Calculated properties

| compound | system | method | remark | pseudocubic short-axis length [Å] | bpc (apc ≤ bpc ≤ cpc) [Å] | max(apc, bpc, cpc) [Å] |
|---|---|---|---|---|---|---|
| antipolar o-HfO2 (Pbca) with 3.12% Be cation substitution compensated by 1.56% vacancies on the O sublattice | clamped to the polar phase's (111) plane at +2% biaxial strain, in its own lowest orientation, one quasi-random Hf31BeO63 cell | r2SCAN meta-GGA | not checked against measurements | 5.073 | 5.087 | 5.279 |
| antipolar o-Hf0.75Zr0.25O2 (Pbca) with 6.25% Al cation substitution compensated by 1.56% vacancies on the O sublattice | stress-free, one quasi-random Hf23Zr7Al2O63 cell | DFT (PBEsol) | not checked against measurements | 4.984 | 5.044 | 5.198 |
| polar o-phase of ZrO2 (Pca2₁) | clamped to the polar phase's (011) plane at -2% biaxial strain, in its own lowest orientation | r2SCAN meta-GGA | not checked against measurements | 5.077 | 5.087 | 5.180 |
| antipolar orthorhombic (Pbca) ZrO2 with N on 3.12% of the anion sites and F on 3.12% of the anion sites | stress-free, Zr32O60N2F2 cell | r²SCAN+rVV10 | not checked against measurements | 5.044 | 5.101 | 5.259 |
| Hf0.5Zr0.5O2:La,Cl (antipolar Pbca, La = 6.25% of cations, Cl = 3.12% of anions) | stress-free, one quasi-random Hf15Zr15La2O62Cl2 cell | DFT-LDA | not checked against measurements | 5.030 | 5.079 | 5.256 |
| polar orthorhombic (Pca21) ZrO2 with Ga on 12.5% of the cation sites and compensating vacancies on 3.12% of the O sites | clamped to the polar phase's (001) plane at -2% biaxial strain, in its own lowest orientation, one quasi-random Zr28Ga4O62 cell | DFT (PBEsol) | not checked against measurements | 4.936 | 5.144 | 5.275 |
| polar orthorhombic ZrO2 (space group Pca2_1) with 6.25% of the cations replaced by La and 6.25% by Nb | clamped to the polar phase's (001) plane at 0% biaxial strain, in its own lowest orientation, one quasi-random Zr28La2Nb2O64 cell | r²SCAN+rVV10 | not checked against measurements | 5.097 | 5.117 | 5.293 |
| antipolar o-ZrO2 (Pbca) with 6.25% La cation substitution compensated by 1.56% vacancies on the O sublattice | clamped to the polar phase's (001) plane at -3% biaxial strain, in its own lowest orientation, one quasi-random Zr30La2O63 cell | DFT-LDA | not checked against measurements | 4.890 | 5.082 | 5.288 |
| Pca2₁ Hf0.5Zr0.5O2 with 6.25% Ba on cation sites, compensated by vacancies on 3.12% of O sites | clamped to the polar phase's (001) plane at 0% biaxial strain, in its own lowest orientation, one quasi-random Hf15Zr15Ba2O62 cell | r2SCAN meta-GGA | not checked against measurements | 5.051 | 5.138 | 5.313 |
| HfO2 in the orthorhombic Pbcn structure with 9.38% Sc and 9.38% V substitution on the cation sublattice | stress-free, one quasi-random Hf26Sc3V3O64 cell | DFT-LDA | not checked against measurements | 4.837 | 5.100 | 5.612 |
| antipolar o-ZrO2 (Pbca) with 6.25% Lu cation substitution compensated by 1.56% vacancies on the O sublattice | clamped to the polar phase's (001) plane at -2% biaxial strain, in its own lowest orientation, one quasi-random Zr30Lu2O63 cell | r²SCAN+rVV10 | not checked against measurements | 4.970 | 5.169 | 5.277 |
| tetragonal (P42/nmc) HfO2 with Mg on 6.25% of the cation sites and compensating vacancies on 3.12% of the O sites | clamped to the polar phase's (001) plane at -2% biaxial strain, in its own lowest orientation, one quasi-random Hf30Mg2O62 cell | r2SCAN meta-GGA | not checked against measurements; the tetragonal cell is distorted, and is tetragonal only on average | 4.934 | 5.116 | 5.180 |
| polar orthorhombic (Pca21) HfO2 with Al on 6.25% of the cation sites and Ta on 6.25% of the cation sites | clamped to the polar phase's (001) plane at -2% biaxial strain, in its own lowest orientation, one quasi-random Hf28Al2Ta2O64 cell | r2SCAN meta-GGA | not checked against measurements | 4.891 | 5.151 | 5.269 |
| antipolar orthorhombic (Pbca) ZrO2 with Sr on 6.25% of the cation sites and Nb on 12.5% of the cation sites | stress-free, one quasi-random Zr26Nb4Sr2O64 cell | r²SCAN+rVV10 | not checked against measurements | 5.043 | 5.099 | 5.273 |
| t-phase (P42/nmc) HfO2 with La and Si dopants on 12.5% and 6.25% of the cation sites and compensating vacancies on 3.12% of the O sublattice | stress-free, one quasi-random Hf26La4Si2O62 cell | DFT-LDA | not checked against measurements; the tetragonal cell is distorted, and is tetragonal only on average | 5.075 | 5.116 | 5.124 |
| ZrO2:Ti (Pca2₁, Ti on 12.5% of cation sites) | clamped to the polar phase's (001) plane at -2% biaxial strain, in its own lowest orientation, one quasi-random Zr28Ti4O64 cell | r²SCAN+rVV10 | not checked against measurements | 4.916 | 5.155 | 5.279 |
| Hf0.5Zr0.5O2 in the orthorhombic Pbcn structure with 6.25% Al and 6.25% Ta substitution on the cation sublattice | clamped to the polar phase's (001) plane at -2% biaxial strain, in its own lowest orientation, one quasi-random Hf14Zr14Al2Ta2O64 cell | DFT (PBEsol) | not checked against measurements | 4.896 | 5.138 | 5.659 |
| antipolar o-HfO2 (Pbca) with 6.25% K cation substitution compensated by 4.69% vacancies on the O sublattice | stress-free, one quasi-random Hf30K2O61 cell | r2SCAN meta-GGA | not checked against measurements | 5.002 | 5.128 | 5.247 |
| polar orthorhombic (Pca21) HfO2 with Lu on 6.25% of the cation sites and compensating vacancies on 1.56% of the O sites | clamped to the polar phase's (111) plane at 0% biaxial strain, in its own lowest orientation, one quasi-random Hf30Lu2O63 cell | r²SCAN+rVV10 | not checked against measurements | 5.029 | 5.074 | 5.234 |
| polar orthorhombic (Pca21) HfO2 with La on 6.25% of the cation sites and Ta on 6.25% of the cation sites | clamped to the polar phase's (001) plane at 0% biaxial strain, in its own lowest orientation, one quasi-random Hf28La2Ta2O64 cell | DFT-LDA | not checked against measurements | 5.017 | 5.034 | 5.203 |
| antipolar o-ZrO2 (Pbca) with 6.25% In cation substitution compensated by 1.56% vacancies on the O sublattice | clamped to the polar phase's (001) plane at -2% biaxial strain, in its own lowest orientation, one quasi-random Zr30In2O63 cell | DFT-LDA | not checked against measurements | 4.924 | 5.108 | 5.222 |
| antipolar Pbca phase of HfO2 with Si and Ti substituted on 6.25% and 6.25% of the cation sites, respectively | stress-free, one quasi-random Hf28Si2Ti2O64 cell | DFT (PBEsol) | not checked against measurements | 4.948 | 5.033 | 5.167 |
| antipolar orthorhombic (Pbca) Hf0.5Zr0.5O2 with Al on 3.12% of the cation sites and H on 1.56% of the anion sites | stress-free, one quasi-random Zr16Hf15AlO63H cell | r²SCAN+rVV10 | not checked against measurements | 5.003 | 5.049 | 5.224 |
| monoclinic Hf0.5Zr0.5O2, space group P21/c, with Mg on 3.12% and Ta on 6.25% of cation sites | stress-free, one quasi-random Zr15Hf14Ta2MgO64 cell | HSE06 hybrid DFT | not checked against measurements | 5.123 | 5.171 | 5.305 |
| antipolar o-HfO2 (Pbca) with 6.25% Sc cation substitution compensated by 1.56% vacancies on the O sublattice | clamped to the polar phase's (111) plane at -3% biaxial strain, in its own lowest orientation, one quasi-random Hf30Sc2O63 cell | r²SCAN+rVV10 | not checked against measurements | 4.946 | 5.009 | 5.162 |
| Pca2₁ ZrO2 with 3.12% Be on cation sites, compensated by vacancies on 1.56% of O sites | clamped to the polar phase's (111) plane at +2% biaxial strain, in its own lowest orientation, one quasi-random Zr31BeO63 cell | r²SCAN+rVV10 | not checked against measurements | 5.099 | 5.119 | 5.314 |
| monoclinic Hf0.5Zr0.5O2, space group P21/c, with Si on 3.12% and Ce on 3.12% of cation sites | stress-free, one quasi-random Hf15Zr15SiCeO64 cell | DFT-LDA | not checked against measurements | 5.094 | 5.137 | 5.275 |
| tetragonal (P42/nmc) Hf0.75Zr0.25O2 with La on 6.25% of the cation sites and compensating vacancies on 1.56% of the O sites | stress-free, one quasi-random Hf23Zr7La2O63 cell | r2SCAN meta-GGA | not checked against measurements; the tetragonal cell is distorted, and is tetragonal only on average | 5.120 | 5.122 | 5.216 |
| antipolar o-ZrO2 (Pbca) with 6.25% Ga cation substitution compensated by 1.56% vacancies on the O sublattice | clamped to the polar phase's (111) plane at 0% biaxial strain, in its own lowest orientation, one quasi-random Zr30Ga2O63 cell | r2SCAN meta-GGA | not checked against measurements | 5.034 | 5.098 | 5.256 |
| antipolar orthorhombic (Pbca) HfO2 with La on 6.25% of the cation sites and H on 3.12% of the anion sites | stress-free, one quasi-random Hf30La2O62H2 cell | DFT-LDA | not checked against measurements | 4.981 | 5.037 | 5.197 |
| barium and molybdenum co-doped tetragonal-phase HfO2 (P42/nmc), at 3.12% and 3.12% of cation sites, respectively | stress-free, one quasi-random Hf30BaMoO64 cell | DFT (PBEsol) | not checked against measurements | 5.077 | 5.086 | 5.213 |
| antipolar o-Hf0.5Zr0.5O2 (Pbca) with 12.5% La cation substitution compensated by 3.12% vacancies on the O sublattice | clamped to the polar phase's (001) plane at 0% biaxial strain, in its own lowest orientation, one quasi-random Hf14Zr14La4O62 cell | r²SCAN+rVV10 | not checked against measurements | 5.112 | 5.150 | 5.287 |